Simulation summary

Compound, Symmetry, System, Functional, Remark, Result
tetragonal YGa₂Sb, No. 123, "neutral Y on the Sb site (YSb), relative to the pure elements, supercell of 32 atoms", r2SCAN+D3(BJ)+SOC, doubtful: it includes the strain energy of another functional's geometry, defect formation energy 0.4 eV
tetragonal CrAl (101), No. 129, film thickness 10.6 Å, DFT-PBEsol, -, surface energy per unit area 2.6 J/m2